Compound, Space group, Theory, 3d orbital population per V atom (occupied states), Centroid of the occupied V 3d PDOS (EF = 0) [eV], 4s orbital population per Ge atom (occupied states), Centroid of the occupied Ge 4s PDOS (EF = 0) [eV], 4p orbital population per Ge atom (occupied states), Centroid of the occupied Ge 4p PDOS (EF = 0) [eV]
VGe, P2_13, r²SCAN, 4.0, -1.65, 1.4, -8.85, 2.9, -3.47